DFT-r2SCAN gives interstitial H next to interstitial O in α-quartz SiO2 in P3221 (net spin 1 μB at charge 0 and 0 μB at charge -1, in a metastable form at charge -1) (remark: this method missed its lab check) a transition level above valence band (0/-1) of 2.19 eV and a transition level below conduction band (0/-1) of 4.41 eV.
rev-vdW-DF2 gives a substitutional Mo atom in the top layer of Ir(111) a height of Mo above the clean surface's top atoms of -0.01 Å, a displacement of Mo from the lattice site of 0.01 Å, a distance from Mo to the nearest Ir of 2.64 Å, a Bader charge of Mo of 1.01 e and a largest displacement of a host atom of 0.04 Å.